Relaxed structures from a DFT study of interstitial Ga near the interface of amorphous HfO2 on amorphous InGaZn4O7

They can include metastable forms and reference structures, such as a clean host or a free molecule. Learned potentials proposed many of the starting structures, and made any amorphous part.

A periodic cell (Ga12Hf40In11O157Zn44, charge +2, net moment 1 μB), relaxed in r2SCAN:
264
Lattice="11 0 0 0 11 0 0 0 26.5684" pbc="T T T"
O 4.311 8.693 0.21
O 2.851 6.51 0.584
O 0.203 7.345 0.599
Zn 2.016 8.277 0.849
In 1.445 2.534 0.893
O 9.604 9.525 0.938
O 7.107 5.013 0.959
Ga 7.09 7.042 1.037
O 6.688 8.946 0.997
Zn 10.959 10.883 0.962
O 1.793 10.123 1.072
Zn 9.066 4.984 1.243
Zn 4.899 2.129 1.363
O 5.234 0.274 1.455
O 1.302 4.516 1.468
In 7.84 10.579 1.677
Zn 3.951 5.834 1.982
Zn 3.369 10.834 1.956
O 10.884 1.529 2.083
O 4.797 3.885 2.237
Zn 10.089 7.991 2.202
O 5.608 6.826 2.299
O 8.559 6.78 2.3
O 2.776 1.79 2.373
O 7.855 1.315 2.792
Zn 6.389 4.909 2.758
Zn 5.516 8.718 2.76
O 9.484 4.059 2.886
Ga 9.369 2.257 3.015
Zn 1.166 5.098 3.238
O 7.01 9.737 3.593
Zn 1.095 1.674 3.674
O 10.98 6.523 3.708
O 4.143 10.09 3.692
In 3.609 3.318 3.849
O 3.16 5.56 3.754
O 10.219 9.131 3.936
Zn 5.852 0.25 4.116
In 8.995 5.683 4.19
O 1.6 3.449 4.407
O 7.045 4.795 4.528
O 2.198 8.232 4.579
O 10.129 1.773 4.695
O 5.014 2.022 4.805
Ga 0.378 7.941 4.803
Zn 10.194 10.871 4.767
Zn 8.174 8.898 4.854
O 1.462 0.216 5.014
Ga 2.883 9.909 5.04
Ga 3.327 6.794 5.125
Zn 6.407 3.246 5.453
O 8.194 7.143 5.615
O 4.993 7.354 5.621
Zn 0.961 4.597 5.931
O 9.985 4.919 5.944
Zn 6.449 6.087 6.069
O 8.904 10.282 6.137
Zn 9.607 2.998 6.213
O 6.056 10.843 6.181
O 2.298 5.941 6.473
Zn 4.688 1.216 6.641
Ga 1.237 1.331 6.555
O 0.04 7.852 6.59
O 7.776 2.378 6.689
Zn 5.389 8.977 6.692
O 5.342 4.465 6.803
O 3.471 9.636 6.771
Ga 7.68 0.464 6.892
O 0.511 2.967 6.977
In 9.418 6.556 7.346
O 2.886 1.169 7.354
Zn 10.319 9.527 7.458
O 0.089 0.328 7.606
Zn 3.748 5.165 7.653
O 7.637 5.477 7.942
Zn 1.608 7.276 7.968
O 6.342 8.294 8.276
O 5.259 1.96 8.393
In 6.594 3.602 8.392
Ga 2.689 10.412 8.374
O 7.68 0.229 8.698
Zn 0.707 3.908 8.747
O 10.952 5.744 8.686
O 1.386 9.095 8.733
O 9.406 8.351 8.762
O 3.416 6.846 8.907
O 2.654 4.099 8.965
Zn 3.347 2.282 9.146
Ga 0.25 0.959 9.355
Zn 4.632 8.307 9.385
O 4.195 10.204 9.539
Zn 5.75 0.506 9.57
In 6.77 6.431 9.589
O 2.044 0.721 9.751
O 10.704 2.628 9.786
In 7.718 9.323 9.775
O 5.37 4.866 9.976
O 10.099 10.932 10.321
Zn 8.287 1.341 10.389
O 7.404 3.115 10.381
Ga 10.371 5.97 10.437
In 10.989 9.02 10.38
In 3.343 5.466 10.533
O 8.508 6.135 10.815
O 6.077 7.994 10.801
O 4.104 2.07 10.987
O 0.62 7.163 11.046
O 6.92 10.988 11.062
Zn 5.616 3.314 11.347
O 8.978 8.901 11.488
In 3.352 10.981 11.476
Zn 8.484 4.276 11.588
Zn 10.822 2.64 11.747
O 10.485 4.583 11.672
O 1.605 9.802 11.898
O 2.313 4.577 12.13
O 3.763 6.881 12.124
Zn 2.129 7.967 12.171
Zn 9.413 10.672 12.225
O 9.118 1.634 12.26
Zn 2.803 2.648 12.404
Zn 8.354 7.397 12.515
Ga 5.218 7.965 12.53
O 4.728 9.743 12.552
Zn 6.392 10.805 12.915
O 1.051 1.845 12.977
O 5.178 4.02 13.136
Zn 0.596 5.461 13.071
O 3.765 0.968 13.421
O 6.595 7.055 13.381
O 8.226 4.14 13.523
Zn 3.53 5.128 13.636
Zn 1.064 10.907 13.685
O 6.58 1.636 13.758
Ga 8.306 2.308 13.826
O 1.419 7.143 13.764
O 10.234 10.012 13.849
Zn 6.523 5.111 13.928
O 9.594 6.691 13.852
Zn 10.78 8.162 14.299
O 7.173 9.62 14.272
O 3.003 3.217 14.423
O 10.963 4.298 14.636
Zn 4.106 10.286 14.568
Hf 4.852 2.25 14.672
O 4.55 8.24 14.724
O 2.208 9.769 14.868
Hf 1.178 2.73 14.99
O 9.334 1.557 15.155
Hf 9.31 5.299 15.322
Hf 8.763 10.362 15.343
O 3.138 5.791 15.439
Hf 2.605 7.75 15.398
Hf 6.528 7.872 15.5
O 1.004 0.905 15.625
O 7.282 5.922 15.583
O 4.796 0.697 16.001
O 5.15 3.791 16.033
O 0.668 7.979 16.137
O 8.492 8.375 16.086
O 8.234 3.803 16.218
O 7.567 0.487 16.542
O 10.269 10.035 16.597
O 1.868 3.351 16.834
Hf 1.334 10.3 16.855
O 5.399 6.563 17.019
O 5.914 9.103 17.018
Hf 3.43 4.661 17.101
O 9.838 6.057 17.114
Hf 8.771 2.099 17.178
O 2.923 8.773 17.184
Hf 6.627 4.74 17.353
Hf 10.1 8.07 17.419
Hf 5.868 0.069 17.645
O 1.968 0.699 18.109
O 10.276 3.545 18.079
Hf 4.495 7.932 18.184
O 10.17 1.049 18.272
O 7.264 2.854 18.293
O 3 6.226 18.346
Hf 0.928 2.313 18.513
O 4.912 4.271 18.503
O 0.353 9.398 18.621
O 7.714 5.851 18.753
O 8.787 8.67 18.921
O 7.493 0.253 19.012
O 4.724 9.891 18.951
O 5.101 1.503 19.212
Hf 9.6 5.142 19.181
O 2.324 3.785 19.285
O 0.31 6.834 19.351
Hf 9.384 10.625 19.547
O 5.637 7.417 19.85
Hf 4.207 3.229 20.077
Hf 1.874 5.688 20.079
Hf 7.224 1.984 20.248
Hf 7.676 7.671 20.26
Hf 1.081 8.777 20.346
O 8.641 3.668 20.353
O 0.602 1.984 20.516
O 2.408 10.315 20.64
Hf 4.378 10.964 20.554
O 2.763 7.584 20.662
O 9.003 1.159 20.8
O 10.923 4.684 20.794
O 8.995 6.421 20.973
O 10.887 10.333 21.04
O 5.941 3.427 21.076
O 3.378 1.657 21.245
O 3.611 5.037 21.218
O 8.364 9.518 21.303
O 6.196 0.538 21.429
Hf 9.972 2.802 21.563
Hf 4.705 7.353 21.696
Hf 1.579 0.767 21.834
O 4.793 9.44 21.85
O 0.014 8.005 22.077
O 6.744 7.926 22.165
O 1.426 5.96 22.31
Hf 10.247 5.952 22.491
Hf 6.681 10.01 22.637
O 7.988 2.585 22.678
O 1.668 3.182 22.815
O 5.681 5.893 22.846
O 10.789 1.093 22.941
Hf 6.545 4.05 22.921
Hf 9.968 9.855 22.867
Hf 2.876 4.62 23.095
O 1.543 9.826 23.131
O 10.341 3.991 23.315
O 3.651 7.555 23.419
O 4.557 3.444 23.468
O 8.223 5.471 23.472
Hf 1.616 7.745 23.462
O 8.337 10.864 23.556
O 8.912 8.192 23.782
O 2.32 1.127 23.901
Hf 7.113 7.109 24.116
O 5.831 0.656 24.173
Hf 0.428 2.432 24.384
Hf 4.212 1.736 24.547
O 0.04 6.762 24.493
O 6.091 8.937 24.516
Hf 7.846 1.473 24.653
O 2.513 5.807 24.747
O 6.974 3.403 24.88
Zn 8.969 4.238 24.895
O 10.712 9.758 24.874
Hf 1.825 10.495 25.128
O 9.553 2.291 25.228
O 2.113 8.46 25.326
O 5.665 6.221 25.509
Hf 3.959 7.248 25.49
O 1.539 3.588 25.614
O 3.744 0.025 25.669
Hf 9.883 8.122 25.687
O 0.804 1.027 26.047
O 8.102 7.223 26.003
Hf 5.595 10.156 26.14
O 4.529 2.817 26.175
Zn 5.856 4.324 26.194
O 7.371 0.353 26.293
O 10.098 4.952 26.262
Hf 1.044 5.542 26.26

A periodic cell (Ga12Hf40In11O157Zn44, charge +3), relaxed in r2SCAN:
264
Lattice="11 0 0 0 11 0 0 0 26.5684" pbc="T T T"
O 4.521 8.714 0.168
O 7.505 8.552 0.258
O 2.895 6.747 0.558
O 10.731 6.978 0.725
In 1.682 2.575 0.798
Ga 6.82 6.965 0.933
Zn 2.633 8.64 0.862
Zn 0.133 10.919 1.031
O 7.183 5.056 1.129
Zn 9.129 5.471 1.125
O 9.728 9.622 1.084
O 1.71 4.584 1.415
O 5.481 0.05 1.476
Zn 5.949 2 1.499
O 1.862 10.14 1.576
In 7.761 10.432 1.556
O 10.979 1.673 1.977
Zn 3.739 6.038 2.049
Zn 3.582 10.986 2.008
O 7.829 1.498 2.318
O 5.536 6.932 2.343
Zn 10.053 8.075 2.321
O 2.77 1.762 2.431
O 5.155 3.581 2.373
O 8.464 6.927 2.464
Ga 9.388 2.365 2.729
O 9.703 4.212 2.656
Zn 6.287 5.032 2.871
Zn 0.678 4.777 2.996
Zn 5.498 8.446 3.546
O 7.056 9.722 3.544
Zn 1.102 1.669 3.611
In 3.63 3.292 3.683
O 0.033 6.465 3.74
O 3.541 5.475 3.837
O 4.191 10.084 3.835
O 10.272 9.126 4.043
Zn 5.819 0.202 4.191
In 8.983 5.742 4.17
O 1.59 3.492 4.294
O 9.97 1.825 4.487
O 7.103 4.821 4.592
O 2.249 8.197 4.599
Zn 10.222 10.94 4.742
Ga 0.438 7.876 4.824
Zn 8.287 8.932 4.848
O 4.996 2.008 4.855
O 1.42 0.244 5.029
Ga 3.381 6.754 5.128
Ga 2.836 9.912 5.072
Zn 6.347 3.284 5.432
O 5.083 7.512 5.41
O 8.2 7.195 5.66
Zn 0.979 4.618 5.817
O 9.981 4.93 5.897
Zn 9.58 3.009 6.079
Zn 6.502 6.13 6.117
O 8.935 10.356 6.127
O 6.076 10.84 6.204
O 2.337 5.933 6.452
Ga 1.246 1.339 6.583
O 0.071 7.836 6.613
Zn 4.69 1.228 6.662
O 7.761 2.402 6.673
O 5.356 4.554 6.809
Zn 5.367 9.023 6.762
O 3.441 9.62 6.801
Ga 7.694 0.495 6.914
O 0.497 2.98 6.88
O 2.889 1.163 7.372
In 9.428 6.558 7.353
Zn 10.333 9.532 7.463
O 0.086 0.344 7.619
Zn 3.737 5.144 7.683
O 7.646 5.491 7.966
Zn 1.605 7.285 7.985
O 6.294 8.256 8.28
O 5.26 1.989 8.392
In 6.6 3.621 8.388
Ga 2.672 10.409 8.405
O 7.654 0.234 8.71
Zn 0.678 3.895 8.681
O 10.934 5.729 8.682
O 9.378 8.368 8.747
O 1.351 9.11 8.742
O 3.393 6.848 8.906
O 2.627 4.091 8.954
Zn 3.33 2.283 9.169
Ga 0.234 0.954 9.378
Zn 4.61 8.299 9.448
O 4.186 10.204 9.55
Zn 5.718 0.547 9.613
In 6.766 6.429 9.622
O 2.031 0.722 9.766
O 10.707 2.635 9.77
In 7.698 9.331 9.795
O 5.346 4.872 9.954
O 10.072 10.935 10.332
Zn 8.265 1.342 10.419
O 7.389 3.124 10.373
Ga 10.367 5.951 10.443
In 10.963 9.018 10.404
In 3.312 5.467 10.541
O 8.505 6.13 10.822
O 6.079 8 10.819
O 4.114 2.05 10.981
O 0.619 7.154 11.017
O 6.9 10.988 11.074
Zn 5.603 3.324 11.351
O 8.966 8.897 11.496
In 3.326 10.968 11.5
Zn 8.468 4.277 11.613
Zn 10.807 2.64 11.745
O 10.471 4.576 11.683
O 1.572 9.794 11.893
O 2.301 4.561 12.123
O 3.743 6.909 12.082
Zn 2.098 7.961 12.19
O 9.097 1.638 12.272
Zn 9.399 10.673 12.253
Zn 2.787 2.632 12.415
Zn 8.34 7.402 12.546
Ga 5.192 7.964 12.58
O 4.718 9.746 12.552
Zn 6.376 10.801 12.939
O 1.027 1.828 12.967
O 5.147 4.02 13.125
Zn 0.541 5.461 13.113
O 3.733 0.959 13.418
O 6.582 7.044 13.391
O 8.19 4.132 13.53
Zn 3.493 5.095 13.647
Zn 1.034 10.89 13.708
O 6.556 1.635 13.765
O 1.39 7.135 13.773
Ga 8.285 2.303 13.855
Zn 6.49 5.103 13.944
O 9.582 6.669 13.865
O 10.206 9.994 13.868
Zn 10.752 8.149 14.348
O 7.159 9.615 14.287
O 2.962 3.196 14.431
O 10.917 4.278 14.648
Zn 4.077 10.277 14.588
Hf 4.823 2.235 14.681
O 4.533 8.228 14.706
O 2.183 9.739 14.862
Hf 1.132 2.704 14.997
O 9.312 1.54 15.177
Hf 9.274 5.289 15.356
O 3.104 5.778 15.422
Hf 2.578 7.739 15.421
Hf 8.743 10.347 15.379
Hf 6.499 7.865 15.542
O 0.994 0.871 15.617
O 7.25 5.914 15.596
O 4.767 0.689 16.009
O 5.107 3.787 16.008
O 8.473 8.361 16.112
O 8.19 3.78 16.215
O 0.647 7.946 16.17
O 7.541 0.467 16.573
O 10.265 10.016 16.621
O 1.811 3.325 16.832
Hf 1.32 10.296 16.887
O 5.36 6.591 17.018
Hf 3.367 4.639 17.084
O 9.804 6.053 17.148
O 5.882 9.107 17.052
Hf 8.726 2.091 17.217
O 2.903 8.796 17.181
Hf 6.572 4.724 17.351
Hf 10.087 8.071 17.474
Hf 5.835 0.074 17.678
O 1.922 0.712 18.131
O 10.234 3.523 18.062
Hf 4.447 7.937 18.216
O 10.119 1.038 18.321
O 7.232 2.874 18.323
O 2.944 6.23 18.293
Hf 0.88 2.322 18.547
O 4.848 4.27 18.467
O 7.642 5.824 18.729
O 0.34 9.412 18.676
O 8.733 8.699 18.929
O 4.674 9.914 18.976
O 7.444 0.286 19.054
O 5.079 1.522 19.241
Hf 9.518 5.114 19.163
O 2.277 3.823 19.263
O 0.289 6.878 19.379
Hf 9.32 10.634 19.597
O 5.561 7.386 19.875
Hf 1.862 5.737 20.045
Hf 4.151 3.252 20.069
Hf 7.162 2 20.319
Hf 7.6 7.68 20.258
O 8.622 3.652 20.385
Hf 1.016 8.793 20.416
Hf 4.319 0.002 20.573
O 0.536 2.021 20.553
O 2.736 7.601 20.577
O 2.356 10.312 20.706
O 10.894 4.69 20.781
O 8.993 6.446 20.825
O 8.94 1.151 20.879
O 5.886 3.528 21.044
O 3.263 1.716 21.139
O 10.791 10.344 21.101
O 3.556 5.055 21.26
O 8.259 9.486 21.334
O 6.129 0.532 21.472
Hf 9.937 2.769 21.616
Hf 4.627 7.38 21.745
O 4.778 9.422 21.805
Hf 1.528 0.786 21.868
O 6.687 7.803 22.172
O 10.821 7.98 22.171
Hf 10.193 5.903 22.34
O 1.359 6.002 22.374
O 7.775 2.563 22.646
Hf 6.624 9.961 22.641
O 1.572 3.22 22.946
Hf 6.483 4.129 22.903
Hf 9.917 9.897 22.973
O 10.794 1.174 23.074
O 8.047 5.556 23.116
O 1.279 9.801 23.099
Hf 2.857 4.625 23.154
O 10.167 4.045 23.3
O 5.365 6.001 23.271
O 3.414 7.722 23.323
O 4.543 3.437 23.514
O 8.262 10.937 23.531
Hf 1.403 7.753 23.573
O 2.555 0.886 23.689
O 8.651 8.356 24.014
O 5.681 0.589 24.243
Hf 7.113 7.019 24.186
O 5.804 8.79 24.45
Hf 7.717 1.557 24.6
Hf 0.366 2.617 24.562
O 10.997 6.814 24.708
Hf 4.062 1.913 24.792
O 7.065 3.64 24.832
O 2.569 5.843 24.802
Zn 8.996 4.417 24.953
O 10.677 9.639 24.962
Hf 1.771 10.552 24.987
O 9.409 2.303 25.2
Hf 4.092 7.372 25.269
O 2.389 2.999 25.444
O 2.2 8.576 25.378
O 8.524 6.293 25.718
O 3.614 0.114 25.878
O 0.001 4.202 25.918
O 5.776 6.348 25.872
Hf 9.575 8.18 25.879
O 0.785 1.02 26.009
Hf 5.539 10.301 25.952
O 7.352 0.3 26.219
Zn 6.008 4.307 26.324
Hf 1.118 5.804 26.317
O 5.132 2.571 26.359

A periodic cell (Ga12Hf40In11O157Zn44, charge +3), relaxed in r2SCAN:
264
Lattice="11 0 0 0 11 0 0 0 26.5684" pbc="T T T"
O 4.449 8.453 0.136
O 2.916 6.303 0.597
O 0.186 7.276 0.581
In 1.225 2.545 0.957
Ga 7.296 7.048 1.004
O 9.623 9.48 0.956
Zn 0.059 10.755 0.997
O 6.731 8.792 1.13
O 1.89 9.966 1.101
Zn 5.684 1.736 1.331
O 6.17 5.591 1.304
Zn 2.748 8.257 1.293
Zn 9.737 5.063 1.419
O 5.129 10.886 1.499
O 0.766 4.544 1.567
In 7.899 10.462 1.696
Zn 4.361 6.01 1.959
Zn 3.243 0.026 2.066
O 10.716 1.471 2.102
O 8.683 6.682 2.24
Zn 10.236 7.986 2.19
O 2.53 1.84 2.431
O 5.264 3.277 2.391
O 7.613 1.377 2.468
O 8.83 3.998 2.749
Zn 6.799 4.326 2.729
Zn 5.378 9.121 2.673
O 4.058 7.772 2.84
Ga 9.164 2.192 2.922
Zn 1.437 5.194 3.224
O 3.396 5.383 3.584
In 3.681 3.195 3.703
O 0.027 6.5 3.697
O 6.965 9.885 3.657
Zn 0.919 1.835 3.757
O 10.152 9.14 3.934
O 3.942 10.585 3.936
In 8.956 5.751 4.227
Zn 5.758 0.307 4.337
O 1.67 3.516 4.423
O 9.913 1.843 4.614
O 7.011 4.919 4.585
Ga 3.515 7.023 4.626
O 2.108 8.384 4.558
Ga 0.338 7.954 4.801
Zn 10.193 10.904 4.811
Zn 8.124 8.981 4.895
O 5.015 2.11 4.972
O 1.241 0.3 5.096
Ga 2.721 10.037 5.152
Zn 6.349 3.397 5.533
O 8.223 7.228 5.629
O 5.015 7.433 5.629
Zn 1.014 4.718 5.907
O 9.992 4.98 5.898
Zn 6.435 6.18 6.138
Zn 9.553 3.082 6.2
O 2.373 6.125 6.199
O 8.866 10.371 6.156
O 5.995 10.883 6.332
Ga 1.17 1.402 6.642
O 0.047 7.931 6.598
Zn 4.665 1.339 6.738
O 7.739 2.452 6.729
Zn 5.308 9.011 6.742
O 0.469 3.059 6.925
O 5.311 4.539 6.867
O 3.281 9.511 6.862
Ga 7.654 0.54 6.956
O 2.842 1.146 7.351
In 9.422 6.614 7.375
Zn 3.661 5.323 7.486
Zn 10.304 9.595 7.488
Zn 1.959 7.698 7.56
O 10.99 0.429 7.668
O 7.574 5.58 7.936
O 6.323 8.37 8.311
In 6.532 3.703 8.449
O 5.21 2.046 8.471
Ga 2.657 10.502 8.451
Zn 0.639 3.925 8.741
O 10.675 5.599 8.729
O 1.335 9.206 8.733
O 7.672 0.31 8.753
O 3.435 6.951 8.819
O 9.37 8.406 8.759
O 2.602 4.188 8.868
Zn 3.305 2.397 9.207
Ga 0.215 0.978 9.433
Zn 4.63 8.382 9.44
Zn 5.716 0.598 9.645
In 6.743 6.499 9.623
O 4.172 10.274 9.575
O 2.028 0.825 9.791
O 10.67 2.649 9.827
In 7.695 9.386 9.804
O 5.332 4.937 10.004
Zn 8.257 1.397 10.431
O 7.36 3.167 10.402
In 3.271 5.553 10.444
In 10.949 8.988 10.363
O 10.085 10.914 10.36
Ga 10.301 5.953 10.473
O 6.057 8.052 10.839
O 8.443 6.15 10.869
O 4.09 2.114 11.014
O 0.593 7.139 11.023
O 6.894 0.025 11.093
Zn 5.574 3.392 11.368
In 3.324 0.017 11.521
O 8.948 8.903 11.5
Zn 8.434 4.299 11.639
O 10.435 4.593 11.73
Zn 10.792 2.667 11.79
O 1.58 9.823 11.888
O 2.31 4.609 12.076
O 3.728 6.928 12.061
Zn 2.089 7.991 12.16
Zn 9.41 10.673 12.241
O 9.094 1.641 12.279
Zn 2.772 2.687 12.412
Zn 8.316 7.417 12.547
Ga 5.175 7.982 12.573
O 4.707 9.772 12.575
Zn 6.38 10.806 12.943
O 1.037 1.859 12.992
Zn 0.59 5.465 13.075
O 5.158 4.035 13.161
O 3.726 0.985 13.441
O 6.557 7.041 13.395
O 8.204 4.132 13.565
Zn 3.508 5.147 13.603
Zn 1.045 10.918 13.701
O 6.561 1.636 13.779
O 1.405 7.144 13.751
Ga 8.288 2.301 13.856
O 9.568 6.694 13.869
O 10.225 10.009 13.859
Zn 6.502 5.103 13.971
Zn 10.763 8.157 14.3
O 7.175 9.599 14.266
O 2.987 3.245 14.421
O 10.967 4.301 14.646
Zn 4.087 10.292 14.585
Hf 4.833 2.253 14.677
O 4.533 8.228 14.697
O 2.192 9.764 14.868
Hf 1.175 2.735 15.014
O 9.333 1.545 15.169
Hf 9.309 5.289 15.333
O 3.137 5.791 15.426
Hf 2.587 7.744 15.388
Hf 8.755 10.35 15.352
Hf 6.525 7.857 15.496
O 1 0.902 15.635
O 7.288 5.912 15.604
O 4.78 0.693 16.005
O 5.164 3.787 16.036
O 0.653 7.959 16.13
O 8.478 8.366 16.099
O 8.244 3.787 16.243
O 7.551 0.484 16.534
O 10.261 10.023 16.602
O 1.883 3.342 16.852
Hf 1.324 10.291 16.857
O 5.394 6.543 17.008
O 5.888 9.095 16.991
Hf 3.446 4.66 17.087
O 9.828 6.036 17.134
Hf 8.778 2.073 17.195
O 2.908 8.757 17.177
Hf 6.637 4.725 17.364
Hf 10.092 8.049 17.419
Hf 5.862 0.057 17.642
O 1.973 0.675 18.117
O 10.286 3.515 18.107
Hf 4.491 7.921 18.161
O 10.179 1.027 18.294
O 7.281 2.85 18.316
O 3.008 6.203 18.347
Hf 0.942 2.287 18.54
O 4.924 4.25 18.505
O 0.346 9.371 18.621
O 7.721 5.837 18.788
O 8.788 8.652 18.927
O 7.519 0.238 18.996
O 4.731 9.866 18.951
O 5.113 1.467 19.207
Hf 9.613 5.103 19.209
O 2.332 3.74 19.312
O 0.323 6.789 19.352
Hf 9.399 10.599 19.565
O 5.655 7.397 19.801
Hf 4.229 3.188 20.067
Hf 1.881 5.648 20.078
Hf 7.239 1.952 20.242
Hf 7.695 7.603 20.23
Hf 1.099 8.75 20.334
O 8.64 3.631 20.421
O 0.625 1.939 20.549
O 2.423 10.286 20.646
Hf 4.394 10.921 20.567
O 2.771 7.549 20.678
O 9.005 1.124 20.834
O 10.935 4.629 20.807
O 9.04 6.396 20.976
O 5.938 3.326 21.137
O 10.916 10.3 21.055
O 3.647 4.992 21.187
O 3.407 1.619 21.273
O 8.411 9.497 21.33
O 6.224 0.485 21.41
Hf 10.003 2.748 21.597
Hf 4.739 7.296 21.632
Hf 1.613 0.725 21.875
O 4.801 9.39 21.865
O 6.77 7.909 22.121
O 0.067 7.966 22.063
O 1.452 5.891 22.296
Hf 10.274 5.903 22.503
O 5.796 5.811 22.644
Hf 6.711 9.979 22.624
O 8.001 2.5 22.797
O 1.718 3.102 22.868
Hf 9.983 9.783 22.855
O 10.811 1.038 22.971
Hf 6.563 3.977 22.971
Hf 2.921 4.555 23.051
O 1.624 9.783 23.144
O 10.386 3.914 23.346
O 8.263 5.375 23.445
O 3.705 7.342 23.374
Hf 1.694 7.713 23.404
O 4.594 3.409 23.593
O 8.365 10.762 23.643
O 9.001 8.036 23.715
O 2.326 1.07 24
Hf 7.146 7.019 24.005
O 5.866 0.605 24.157
Hf 0.481 2.345 24.431
O 0.146 6.704 24.476
O 6.186 8.867 24.482
Hf 4.255 1.654 24.625
Hf 7.88 1.419 24.681
O 2.537 5.63 24.737
Zn 8.982 4.145 24.902
O 10.761 9.648 24.874
O 7.044 3.389 25.019
O 5.674 6.027 25.249
Hf 1.865 10.358 25.18
O 9.6 2.189 25.292
O 2.214 8.328 25.28
Hf 3.951 7.029 25.435
Hf 9.944 8.001 25.646
O 3.814 10.85 25.628
O 1.472 3.557 25.749
O 8.107 7.151 25.935
O 0.859 0.919 26.126
Hf 5.608 10.003 26.084
Zn 5.734 4.282 26.202
O 10.052 5.038 26.163
Hf 1.06 5.592 26.215
O 4.737 2.562 26.31
O 7.258 0.313 26.377
